DFT results

MnCoAl12 (space group Amm2, no. 38) by DFT-r2SCAN → mean atoms-in-molecules (AIM) basin volume for Mn 29.1 Å³, mean atoms-in-molecules (AIM) basin volume for Co 30.1 Å³, mean atoms-in-molecules (AIM) basin volume for Al 12.4 Å³